First-principles data

Ti₃Cu₂In₃ (P6̄2m, hexagonal), +0.8% biaxial strain parallel to (0001); DFT-HSE06; net magnetic moment: 0.12 μB/atom
bcc Fe, under uniaxial strain of -1.6% in the [111] direction; LDA+SOC; net magnetic moment: 2.02 μB/atom; vs experiment: unstrained Fe (Im-3m): saturation moment per atom = 2.22 μB (bulk)
LaMn₂Si₂N (Cmmm, orthorhombic), under uniaxial strain of -1% in the [100] direction; TM; net magnetic moment: 0.00 μB/atom
MnCo₄Al₂Cd (Pmmm, orthorhombic); r2SCAN+rVV10; net magnetic moment: 0.79 μB/atom
PtNi7 (P-6m2), +2.4% biaxial strain in the (0001) plane; optB88-vdW; net magnetic moment: 0.58 μB/atom
L12 MnPt₃, ↑↑↓↓; AM05; net magnetic moment: 0.00 μB/atom; vs experiment: MnPt3 (Cu3Au type, Pm-3m): saturation moment per atom = 1.03 μB (77 K)
CaCuFeP₂ (I4̄m2, tetragonal); DFT-HSE06 (remark: not the ground state); net magnetic moment: 0.53 μB/atom
MnFe₃Co₂Ni₂ (Amm2, orthorhombic), under 15 GPa pressure; DFT-r2SCAN; net magnetic moment: 1.94 μB/atom
Fe₈Co₃Pt₂Ni₃ (Amm2, orthorhombic); DFT-r2SCAN; net magnetic moment: 1.93 μB/atom
Fe3Pt (P4/mmm); AM05; net magnetic moment: 2.16 μB/atom; vs experiment: Fe3Pt (Cu3Au (L1_2) type, ordered, Pm-3m): saturation moment per atom = 2.2 μB (extrapolated to 0 K, magnetization)
IrF4 (Fdd2), at 7.5 GPa; DFT-PBEsol; net magnetic moment: 0.20 μB/atom
K2FeFCl4 (P4/mmm); rSCAN (remark: not the ground state); net magnetic moment: 0.62 μB/atom
ordered Ba₁.₅Sr₀.₅Ti₂O₅ (I4/mmm, tetragonal); DFT-HSE06; net magnetic moment: 0.02 μB/atom
Rb₂CuMnCl₆ (P3̄m1, trigonal); PBEsol+SOC; net magnetic moment: 0.40 μB/atom
hexagonal Gd2O3 (P-3m1), +1.5% biaxial strain in the (10-10) plane; DFT-r2SCAN; net magnetic moment: 2.80 μB/atom
AmI₃ (P6₃/m, hexagonal); DFT-PBEsol; net magnetic moment: 1.50 μB/atom
U₂PN₂ (I4/mmm, tetragonal); DFT-PBEsol; net magnetic moment: 0.55 μB/atom
FeGa (Pm3̄m, cubic); DFT-PBEsol; net magnetic moment: 0.35 μB/atom
C₂CuN₂Se₂ (C2/m, monoclinic); DFT (LDA); net magnetic moment: 0.00 μB/atom
Fe₂Ni₉Pb (P4/mmm, tetragonal); DFT-PBEsol; net magnetic moment: 0.84 μB/atom
UFe4Al (F-43m); DFT-r2SCAN (remark: doubtful); net magnetic moment: 1.19 μB/atom
CaSb₂RuO₆ (R3, rhombohedral); DFT-HSE06 (remark: doubtful); net magnetic moment: 0.20 μB/atom
NiS₂O₇ (P1̄, triclinic); AM05; net magnetic moment: 0.20 μB/atom
LiTbNiSn (F4̄3m, cubic); DFT-PBEsol; net magnetic moment: 1.50 μB/atom
FeAu₃F₇ (Cmmm, orthorhombic); OFR2; net magnetic moment: 0.37 μB/atom
Fe₃Co₂PdNi₆ (Pm, monoclinic); DFT (LDA); net magnetic moment: 1.22 μB/atom
Np₃Se₄ (I4̄3d, cubic), under uniaxial strain of +2.4% in the [001] direction; DFT (LDA); net magnetic moment: 1.85 μB/atom
PuAl₃ (Pm3̄m, cubic); DFT-PBEsol (remark: not the ground state; doubtful); net magnetic moment: 1.34 μB/atom
Zr₂Mo₂CrC₅ (R3m, rhombohedral), under uniaxial strain of -2% in the [0001] direction; DFT-HSE06; net magnetic moment: 0.20 μB/atom
Ni₂FeTaO₆ (R3, rhombohedral); LAK; net magnetic moment: 0.50 μB/atom
HfMnCoSn (F4̄3m, cubic), using the TiMnCoSn cell parameters; r2SCAN+rVV10 (remark: doubtful: the run may have ended in a false, metastable or unconverged electronic or spin state); net magnetic moment: 0.87 μB/atom
V₂TiSi₂C₅ (P3m1, trigonal), using the W₂TiSi₂C₅ cell parameters; DFT-r2SCAN; net magnetic moment: 0.06 μB/atom